Calculations on cyclododecasulfur (elemental sulfur) with evGW0@r2SCAN yield a calculated minimum vertical band gap of 4.025 eV.
Calculations on C16H11BrO in P1 with HSE06+D3 yield a calculated minimum vertical band gap of 3.168 eV and a directionally averaged hole effective mass (harmonic mean) of 3.054 m_e.
With hybrid DFT (HSE06), we obtain for Ge$_{5}$SeSnTe$_{5}$ in Cm, #8 (uniaxially strained by -1.5% along [001]) a calculated minimum vertical band gap of 0.756 eV.
Calculations on hexagonal strontium nickelate in P6$_{3}$/mmc, #194 with r2SCAN+SOC yield a calculated minimum vertical band gap of 1.849 eV.
Calculations on Mn2RuC6As6 in P-31m with hybrid DFT (HSE06) (remark: not the ground state) yield a calculated minimum vertical band gap of 1.155 eV and a maximum site-projected spin moment of 4.302 μB.
With hybrid DFT (HSE06), we obtain for AgInGeSe4 in I-4 a calculated minimum vertical band gap of 1.935 eV and a directionally averaged hole effective mass (harmonic mean) of 0.519 m_e.
Calculations on the indium lithium oxide InLiO$_{2}$ in P6$_{3}$/mmc, #194 (constrained to the YLiO$_{2}$ lattice) with CAM-B3LYP yield a calculated minimum vertical band gap of 5.887 eV.
Calculations on ClH$_{2}$La in R$\bar{3}$m, #166 with HSE06+D3(BJ) yield a calculated minimum vertical band gap of 3.529 eV and a directionally averaged hole effective mass (harmonic mean) of 0.421 m_e.